compound; space group; system; functional; remark; result
orthorhombic CoPtRuSi6; #44; +0.75% biaxial strain in the (100) plane; PET-MAD-S 1.6 (machine-learned potential); doubtful: it relaxed to a cell whose proportions differ from the given one's by over 8%; V/N 14.4 Å^3/atom
tetragonal C2HfTa; #123; -; PBEsol; -; wavenumber of the lowest-lying optical phonon at the Brillouin zone centre (negative if imaginary) 162.6 cm⁻¹
LaYLu2O6; Pm; -; PBEsol; -; hole effective mass mh* harmonically averaged over directions 1.003 m_e
HfSe2; -; nanosheet; HSE06; -; conduction band minimum below the vacuum level 4.76 eV
MgCoGa4; I4/mcm; -; PBE; -; "a-axis lattice constant 6.249 Å; length of lattice vector c 10.34 Å"
tetragonal O6Sr2TiZr; #87; -; BLYP; -; ΔEf -3.34 eV/atom
Hf2Si2PI; P4mm; +2% uniaxial strain along [001]; PBEsol; -; V/N 19.0 Å^3/atom
orthorhombic TaW; #65; +3% uniaxial strain along [010]; PBE; -; calculated electronic band gap 0.00 eV
AgCd; P-6m2; -; r²SCAN; -; elastic Debye temperature θD 196.0 K
trigonal CN2Ta6; #149; +1.6% biaxial strain in the (10-10) plane; WC; -; electronic density of states near the Fermi level (within about 0.2 eV) 0.308 states/eV per atom
cubic Ru2Th; #227; -1% biaxial strain in the (001) plane; SCAN; doubtful: the average over energy may be far from the value at the Fermi level itself, and can even change the other way; electronic density of states near the Fermi level (within about 0.2 eV) 1.114 states/eV per atom
tetragonal C4N2Ta3Ti3; #99; +2.4% shear strain between [110] and [001]; PBEsol; -; electronic density of states near the Fermi level (within about 0.4 eV) 0.358 states/eV per atom